When ZnNiSi2O6 in Pbca is calculated with r²SCAN+U, the E_form is -2.46 eV/atom.